Computed values

Formula & Space group & Case & Functional & Seebeck coefficient with 10²⁰ holes per cm³ at 600 K from the bands alone [μV/K] & Conductivity mass with 10²⁰ holes per cm³ at 600 K [mₑ] & Complexity factor with 10²⁰ holes per cm³ at 600 K & Peak power factor with holes at 600 K for 10 fs [μW/(cm K²)] & Peak power factor with holes at 600 K for 10 fs along the best axis [μW/(cm K²)] & Ratio of the best axis's peak power factor with holes at 600 K to the worst axis's at that doping \\
\hline
rhombohedral Cu3Li2KAs2 & R-3m & temperature: 600, bands: hse06, doping: 20 & Boltzmann transport at a constant relaxation time (r2SCAN's bands fitted to HSE06's, with spin-orbit coupling) & 143 & 0.47 & 1.5 & 13.3 & 17.7 & 3.8 \\
trigonal CuYTe2 & P3m1 & temperature: 600, bands: hse06, doping: 20 & Boltzmann transport at a constant relaxation time (r2SCAN's bands fitted to HSE06's, with spin-orbit coupling) & 128 & 0.39 & 1.6 & 12.1 & 12.7 & 1.1 \\
orthorhombic CuLuTe2 & Pnma & temperature: 600, bands: hse06, doping: 20 & Boltzmann transport at a constant relaxation time (r2SCAN's bands fitted to HSE06's, with spin-orbit coupling) & 124 & 0.43 & 1.3 & 10.3 & 12.6 & 2.1 \\
rhombohedral KSbTe2 & R-3m & temperature: 600, bands: hse06, doping: 20 & Boltzmann transport at a constant relaxation time (r2SCAN's bands fitted to HSE06's, with spin-orbit coupling) & 371 & 1.12 & 7.0 & 70.5 & 103.0 & 18.7 \\
hexagonal CaLi4Sb2 & P6_3/mmc & temperature: 600, bands: hse06, doping: 20 & Boltzmann transport at a constant relaxation time (r2SCAN's bands fitted to HSE06's, with spin-orbit coupling) & 166 & 0.49 & 2.0 & 35.5 & 87.7 & 7.4 \\
Bi2ICl & C2/m & temperature: 600, bands: hse06, doping: 20 & Boltzmann transport at a constant relaxation time (r2SCAN's bands fitted to HSE06's, with spin-orbit coupling) & 112 & 0.34 & 1.7 & 10.8 & 31.4 & 48.2 \\
rhombohedral Ag3K2CsAs2 & R-3m & temperature: 600, bands: hse06, doping: 20 & Boltzmann transport at a constant relaxation time (r2SCAN's bands fitted to HSE06's, with spin-orbit coupling) & 229 & 0.87 & 1.9 & 37.1 & 63.3 & 2.4 \\
ZrCl3 & C2/m & temperature: 600, bands: hse06, doping: 20 & Boltzmann transport at a constant relaxation time (r2SCAN's bands fitted to HSE06's, with spin-orbit coupling) & 336 & 3.43 & 0.9 & 16.3 & 25.9 & 5.8 \\
rock-salt KH & - & temperature: 600, bands: hse06, doping: 20 & Boltzmann transport at a constant relaxation time (r2SCAN's bands fitted to HSE06's, with spin-orbit coupling) & 463 & 2.14 & 7.9 & 90.9 & 90.9 & 1.0 \\